Q: What does PBEsol give for CsHgAs3O6 (R3, #146)?
A: The volume is 20 Å³ per atom.